Simulation summary

formula, space group, method, remark, excess enthalpy over a mechanical mixture of P4/nmm EuCu2Ga2 and P4/nmm EuZn2Ga2 [meV/atom]
orthorhombic CuEuGa2Zn, "I212121, No. 24", r²SCAN, doubtful, -2.203